Calculated properties

1. SnPbSi2O8 in P2/m: DFT-r2SCAN calculated minimum direct band gap 1.476 eV